Calculations on gaseous Te(NEtMe)2⁺ (doublet, cation of: bis(ethylmethylamido)tellurium) with ωB97X-D3(BJ) (remark: the ion is at best metastable) yield a Hirshfeld charge on the Te atom of 0.57 e, a least positive Hirshfeld charge on one ethylmethylamido ligand of 0.12 e, a most positive Hirshfeld charge on one ethylmethylamido ligand of 0.31 e, a Hirshfeld spin population on the Te atom of 0.43, a lowest Hirshfeld spin population on one ethylmethylamido ligand of 0.04 and a highest Hirshfeld spin population on one ethylmethylamido ligand of 0.53.